DFT results

[r2SCAN meta-GGA] hcp copper(0001) surface, slab thickness = 8.2 Å: mean density of states in a window of roughly ±0.2 eV centred on E_F = 0.348 states/eV per atom
[DFT (PBEsol)] rhombohedral Cu3Ni2(10-11) surface (R-3m, rhombohedral), slab thickness = 8.6 Å: E_vac − E_F = 4.8 eV
[r2SCAN meta-GGA] tetragonal ordered Sn0.5Ge0.5O2 (I-4m2, tetragonal): V/N = 12 Å3/atom
[DFT (PBEsol)] orthorhombic AlAsPt2Ti2 (Pmn21, orthorhombic): mean density of states in a window of roughly ±0.4 eV centred on E_F = 0.569 states/eV per atom